First-principles data

Q: What does r²SCAN give for a (100)-oriented Co4 Mn1 Ni8 surface (space group C2/m) (thickness t = 7.8 Å)?
A: The specific surface energy is 2.67 J m-2.

Task: estimate the r²SCAN-L result for AlB2-type TaB2 (space group P6/mmm).
Answer: density of states within about 0.4 eV of the Fermi energy 0.337 states/eV per atom

Q: What does PBEsol+D3(BJ) give for Li3PSe4 (space group I-42m) (remark: doubtful: it relaxed to a cell whose proportions differ from the given one's by over 8%)?
A: The formation enthalpy is -0.71 eV per atom.

Task: estimate the AM05 result for B6 La1 Y2 (space group R-3m).
Answer: formation enthalpy -0.44 eV per atom